DFT results

Calculations on the ligand transfer F* + AlCl(CH3)2 → Cl* + AlF(CH3)2, which hands Cl to a top Al atom (originally bonded to 6 F; already with 1 Cl in place of as many F) on six-coordinate site of α-AlF₃(01-12) (1.92 nm² surface cell) with ωB97M-V//r2SCAN+rVV10 (remark: not checked against measurements; the ligand ends on another atom) yield an overall reaction energy, separated reactants to separated products of 0.09 eV.
Calculations on silicon-site vanadium next to carbon-site phosphorus in 4H-SiC (P6₃mc) (4H polytype, charge +1, spin 1/2, on the quasi-cubic site of C and the quasi-cubic site of Si, about Cs symmetry, nucleus: Si with 4 C at 1.86 to 1.93 Å, 2.69 Å from the atom with the most spin, mean of 2 alike) with PBEsol on HSE06 geometries yield a Voronoi spin population of the atom of 0.018 electrons.